Simulation summary

Calculations on matlockite-type bismuth(III) oxybromide (under uniaxial strain of -0.75% in the [100] direction) with r2SCAN+D4 yield an elastic strain energy of 0.351 meV/atom and a uniaxial stress (tension positive) of -0.700 GPa.